First-principles data

Formula & System & Theory & Remark & Overall energy change of reaction from isolated reactants to isolated products [eV] \\
\hline
bare TiN(100) & reaction C2H5S* + H2 → EtSH + H* at a full inhibitor layer of ethanethiol (bound by EtSH → C2H5S* + ½ H2; 5.0 per nm²), 1.78 nm² cell & optB88-vdW//r2SCAN+rVV10 & r2SCAN+rVV10 missed its lab check on layers' densities and losses & 1.71 \\